Crystal	Symmetry	System	Theory	Remark	Result
Co5 Cu2 Ni3	Pm, monoclinic	neutral Cu-site vacancy (V_Cu) (next to 6 Co, 2 Cu and 4 Ni), 40-atom supercell	PBEsol	doubtful: it relaxed to a cell whose proportions differ from the given one's by over 8%	density of states within about 0.4 eV of the Fermi level 1.107 states/eV per atom; spin polarisation near the Fermi level -66.79 %; net spin moment of the cell 40.68 μB; largest spin moment on one atom 1.753 μB
Pd1 Zn11 Zr1	P-1, triclinic	-	GAM	-	density of states within about 0.4 eV of the Fermi level 0.307 states/eV per atom
Al3 In1 La2 Pd4	C222, orthorhombic	-	PBEsol	-	density of states within about 0.4 eV of the Fermi level 0.682 states/eV per atom
ordered Hf0.5Zr0.5Cu3	Pmm2, orthorhombic	Fe at the Cu position (Fe_Cu) (site 3 of 4), 1 in every 24 substituted	HSE06	-	density of states within about 0.4 eV of the Fermi level 0.384 states/eV per atom
Y5CS5	P-1	-	PBEsol	-	density of states within about 0.4 eV of the Fermi level 0.194 states/eV per atom
ScCo2In	P4/mmm	neutral Co vacancy, 32-atom cell	BEEF-vdW	-	density of states within about 0.4 eV of the Fermi level 0.583 states/eV per atom
Ba2Zn4Ga3Ge	C222	-	TM	-	density of states within about 0.4 eV of the Fermi level 0.454 states/eV per atom
Y6CoSn2	P31m	-	r²SCAN+SOC	doubtful: the average over energy may be far from the value at the Fermi level itself, and can even change the other way	density of states within about 0.4 eV of the Fermi level 1.098 states/eV per atom